{"formula": "BeTe", "sg": "F-43m, cubic", "case": "+3.38% shear strain between [110] and [001]", "xc": "PET-OMAD-S (machine-learned potential)", "ΔE vs. the undeformed cell [meV per atom]": 3.777, "shear stress [GPa]": 1.635}
{"formula": "Ga2AlPAs2", "sg": "Cm", "xc": "PET-OMAD-S (machine-learned potential)", "Debye temperature from elastic constants [K]": 349.3}
{"formula": "PtTiSi", "sg": "P6_3mc, hexagonal", "xc": "MS1", "average DOS within approximately ±0.2 eV of the Fermi level [states/eV per atom]": 0.314, "ΔE relative to F-43m [meV per atom]": 25.57}
{"formula": "RhKSe2", "sg": "P-3m1, trigonal", "xc": "GGA-PBEsol", "remark": "doubtful", "εs": 14}
{"formula": "VPd", "sg": "Pm-3m, cubic", "xc": "r2SCAN+rVV10", "net magnetization [Bohr magnetons per atom]": 1.3}
{"formula": "CoPS", "sg": "P2_13, cubic", "xc": "optPBE-vdW", "heat of formation [eV per atom]": -0.6}
{"formula": "Nb2SrSi2C", "sg": "P4/mmm, tetragonal", "xc": "rVV10", "calculated energy gap [eV]": 0.0}
{"formula": "InBa3O", "sg": "Pm-3m, cubic", "case": "+3% biaxial strain in the (001) plane, other dimensions held", "xc": "TM", "average DOS within approximately ±0.2 eV of the Fermi level [states/eV per atom]": 1.014, "mean in-plane stress (negative in compression) [GPa]": 1.964}